Simulation summary

[r2SCAN+rVV10] (NH4)3RbGe4Br12 (P1, No. 1): ρ = 3.45 g cm⁻³, energy above the convex hull of competing phases = -5 meV atom⁻¹, E_coh = 3.09 eV per atom
[r2SCAN+rVV10] Rb2BrCl5(11-20) (R-3m, No. 166): valence band maximum below the vacuum level = 6.69 eV